Computed values

According to DFT (r2SCAN), the Ag_Si substitutional defect at the (011) twin boundary of MnP-type NiSi (solute coverage 1.51 atoms/nm²) (remark: the solute's site lies off the boundary plane) has a smallest distance between an silver atom and any nickel atom of 2.48 Å, a smallest distance between an silver atom and any silicon atom of 2.64 Å, a Bader-analysis charge state of the silver solute (negative = electrons gained) of -0.07 e and a Δδ$_n$ (normal expansion, relative to clean GB) of 0.04 Å.